Calculations on interstitial O near the interfaces of Hf$_{0.5}$Zr$_{0.5}$O$_2$ over SiO$_2$ on Si(001) (0.7 Å into the amorphous SiO2 from interface 2, the first interface of SiO2 with Hf0.5Zr0.5O2, bonded to 1 Hf + 2 Zr at charge 0, bonded to 1 Hf + 2 Si at charge -2, Fermi level at the VBM of Si, against O2 molecules) with HISS (remark: one site in one model; its depth differs with its charge; not checked against measurements) yield a formation energy of the defect with charge q = -1 of 1.73 eV and a formation energy of the defect with charge q = -2 of -0.98 eV.

With r2SCAN+rVV10//rev-vdW-DF2, we obtain for CH3CHI adsorbed on Ru(0001) precovered with 4.9 I per nm² (1.02 nm² cell) (remark: the same calculation in rev-vdW-DF2 missed its lab check on clean surfaces) a formation energy w.r.t. CH$_4$(g) + HI(g) + H$_2$(g) of 1.29 eV and an E$_{ads}$ − E$_{ads}$(clean surface), positive if weaker of -0.64 eV.

With DFT-r2SCAN, we obtain for substitutional W_Si near the interface of Si$_4$O$_5$N$_2$ with an Si(001) substrate (1.4 Å into the amorphous Si4O5N2 from interface 2, at a site bonded to 1 N + 3 O, Fermi level at the VBM of Si, against bcc W and Si) (remark: one site in one model; not checked against measurements) a formation energy of the defect with charge q = +1 of 4.75 eV and a formation energy of the defect with charge q = 0 of 5.11 eV.

Calculations on CH$_3$O(ads) on Rh(111) (1.9 CH3C5H4/nm² preadsorbed) (surface cell area 1.57 nm²) with optB88-vdW//rev-vdW-DF2 (remark: the same calculation in rev-vdW-DF2 missed its lab check on clean surfaces) yield a formation energy w.r.t. CH$_4$(g) + H$_2$O(g) + H$_2$(g) of 0.88 eV.

With DFT-HSE06, we obtain for N substituting for O near the a-Al$_2$O$_3$/a-InGa$_3$Zn$_2$O$_8$ interface (1.1 Å into the amorphous InGa3Zn2O8 from interface 1, at a site bonded to 2 Ga + 1 In, Fermi level at the VBM of amorphous InGa3Zn2O8, against N2 molecules and O2 molecules) (remark: one site in one model; not checked against measurements) a formation energy of the defect with charge q = 0 of 4.40 eV and a formation energy of the defect with charge q = -1 of 6.01 eV.

Calculations on the CF$_3$C(O)CO adsorbate on Ir(100) with r2SCAN+rVV10//rev-vdW-DF2 (remark: the same calculation in rev-vdW-DF2 missed its lab check) yield a formation energy relative to H$_2$O(g), CH$_4$(g), HF(g) and H$_2$(g) of 5.50 eV.

Calculations on oxygen interstitial close to the amorphous Al$_2$O$_3$/amorphous InGaZn$_4$O$_7$ interface (0.1 Å deep in amorphous Al$_2$O$_3$ measured from interface 1, site bonded to 2 O for charge +2 and to 2 Al + 3 Zn for charge -2, Fermi level at the VBM of amorphous InGaZn$_4$O$_7$, O$_2$ molecules as reservoir) with HISS (remark: one site in one model; its depth differs with its charge; not checked against measurements) yield a formation energy of the defect with charge q = +1 of 0.13 eV.

Calculations on CCHCHCHC adsorbed on θ-CuAl$_2$(101) (Al/Cu-terminated) with rev-vdW-DF2 (remark: this method missed its lab check) yield a ΔE$_{form}$ (ref. CH$_4$(g) and H$_2$(g)) of 7.02 eV.

Calculations on a Si vacancy near the interface of SiO2 on the polar faces of 4H-SiC (model 3) (5.8 Å into the 4H-SiC from interface 1, the Si face, (0001), of 4H-SiC against SiO2, at a site bonded to 4 C, Fermi level at the VBM of 4H-SiC, against Si) with DFT-r2SCAN (remark: one site in one model; the defect moves or rebonds away from this site; not checked against measurements) yield a formation energy of the defect with charge q = +2 of 4.53 eV and a formation energy of the defect with charge q = 0 of 7.15 eV.

With r2SCAN+rVV10//rev-vdW-DF2, we obtain for Al(acac) adsorbed on Al-terminated Ni2Al3(10-11) (acac: acetylacetonate) (remark: the same calculation in rev-vdW-DF2 missed its lab check) an energy of formation from Al(s), CH$_4$(g), H$_2$O(g) and H$_2$(g) of 3.07 eV.

Calculations on CH3CHCH3 adsorbed on Al-terminated NiAl(100) with r2SCAN+rVV10//rev-vdW-DF2 (remark: the same calculation in rev-vdW-DF2 missed its lab check) yield a ΔE$_{form}$ (ref. CH$_4$(g) and H$_2$(g)) of 1.20 eV.

Calculations on O_i defect in amorphous In-Ga-Zn oxide, cation ratio In:Ga:Zn = 1:1:2 (at a site where it rests at charge 0 as a peroxide ion, with O bonded to In at 2.17 Å, Zn at 2.25 Å, In at 2.31 Å, and O bonded to Zn at 1.95 Å, In at 2.12 Å, Fermi level at the conduction band minimum, against ½O2) with HSE06 (relaxed in HSE06) (remark: a learned potential made the glass; not checked against measurements, and a related check on crystals missed; one site in one model) yield a formation energy at charge -1 of -0.02 eV.

With r2SCAN+rVV10//rev-vdW-DF2, we obtain for CH$_2$ on the (110) surface of molybdenum precovered with 6.2 bromine atoms per nm² (surface cell area 1.12 nm²) (remark: the same calculation in rev-vdW-DF2 missed its lab check on clean surfaces) a ΔE$_{form}$ (ref. CH$_4$(g) and H$_2$(g)) of 0.37 eV and an E$_{ads}$ − E$_{ads}$(clean surface), positive if weaker of 0.18 eV.

With RPBE//rev-vdW-DF2, we obtain for CHCCHCHCHC adsorbed on the (010) surface of NiSi with mixed Ni/Si termination (lattice parameters b < a < c) (remark: the same calculation in rev-vdW-DF2 missed its lab check; the surface itself rearranges) a ΔE$_{form}$ (ref. CH$_4$(g) and H$_2$(g)) of 7.99 eV.

Calculations on Pt(CH2CCH2) adsorbed on Pt(111) with rev-vdW-DF2 (remark: this method missed its lab check) yield a reaction energy of formation from solid platinum, gaseous CH$_4$ and gaseous H$_2$ of 3.18 eV.

With r2SCAN+rVV10//rev-vdW-DF2, we obtain for SiH$_3$ adsorbed on Si-terminated IrSi(011) (axes b < a < c) precovered with 8.9 Cl per nm² (surface cell area 1.57 nm²) (remark: the same calculation in rev-vdW-DF2 missed its lab check on clean surfaces) a ΔE$_{form}$ (ref. SiH$_4$(g) and H$_2$(g)) of -1.46 eV.

Calculations on CH$_3$CHC on η2-CuAl(001), Al/Cu termination, axes chosen so that b < c < a with optB88-vdW//rev-vdW-DF2 (remark: the same calculation in rev-vdW-DF2 missed its lab check) yield a ΔE$_{form}$ (ref. CH$_4$(g) and H$_2$(g)) of 3.05 eV.

Calculations on Cl_i defect in amorphous In-Ga-Zn oxide, cation ratio In:Ga:Zn = 1:2:1 (site where it relaxes to chloride at q = -1, with a Cl–Zn bond of 2.30 Å and a Cl–In bond of 2.82 Å, Fermi level at the CBM, referenced to ½Cl$_2$) with DFT-r2SCAN (remark: a learned potential made the glass; not checked against measurements; one site in one model) yield a formation energy at charge -1 of -0.21 eV.

Calculations on Zr(CH3)Cp2Cl adsorbed on Al-terminated D023-ZrAl3(110) with rev-vdW-DF2 (remark: this method missed its lab check) yield an energy of formation from Zr(s), CH$_4$(g), HCl(g) and H$_2$(g) of 7.76 eV.

Calculations on atomic O adsorbed on Ru/Si-terminated CsCl-type RuSi(110) precovered with 14.4 Si per nm² (surface cell area 0.97 nm²) with optB88-vdW//rev-vdW-DF2 (remark: the same calculation in rev-vdW-DF2 missed its lab check on clean surfaces) yield a ΔE$_{form}$ (ref. H$_2$O(g) and H$_2$(g)) of -1.66 eV and an E$_{ads}$ − E$_{ads}$(clean surface), positive if weaker of -1.34 eV.

Calculations on N on O's site near the interface of amorphous Al2O3 on amorphous InGaZnO4 (1.8 Å into the amorphous InGaZnO4 from interface 2, at a site bonded to 2 In + 2 Zn, Fermi level at the VBM of amorphous InGaZnO4, against N2 molecules and O2 molecules) with HISS (remark: one site in one model; not checked against measurements) yield a formation energy of the defect with charge q = +1 of 3.04 eV, a formation energy of the defect with charge q = 0 of 4.98 eV and a formation energy of the defect with charge q = -1 of 7.26 eV.

With DFT-HSE06, we obtain for a vacant In site near the interface of HfO$_2$ with In-terminated InAs(001) (1.0 Å into the InAs from interface 2, the lower cation-terminated (001) face of InAs against HfO2, at a site bonded to 2 As + 2 O, Fermi level at the VBM of InAs, against tetragonal In) (remark: one site in one model; the defect moves or rebonds away from this site; a hybrid's energy for a metal is a doubtful reference; not checked against measurements) a formation energy of the defect with charge q = +3 of 0.47 eV, a formation energy of the defect with charge q = +2 of 1.02 eV, a formation energy of the defect with charge q = +1 of 1.03 eV, a formation energy of the defect with charge q = 0 of 2.01 eV and a formation energy of the defect with charge q = -1 of 2.70 eV.

With DFT-HSE06, we obtain for interstitial-type H defect near the interface of an orthorhombic HfO$_2$(100) layer on non-crystalline SiO$_2$ (6.1 Å into the orthorhombic HfO2 from interface 2, bonded to 1 O at charge +1, bonded to 2 Hf at charge -1, Fermi level at the VBM of orthorhombic HfO2, against H2 molecules) (remark: one site in one model; not checked against measurements) a formation energy of the defect with charge q = -1 of 5.18 eV.

With HISS, we obtain for interstitial Cl in amorphous Ga-Zn oxide (Ga:Zn = 1:2) (at a site where it rests at charge -1 as a chloride ion, with Cl bonded to Zn at 2.30 Å, Zn at 2.38 Å, Fermi level at the conduction band minimum, against ½Cl2) (remark: a learned potential made the glass; not checked against measurements; one site in one model; may include the glass's own relaxation; includes a lasting rearrangement of the glass) a formation energy at charge -1 of -2.27 eV.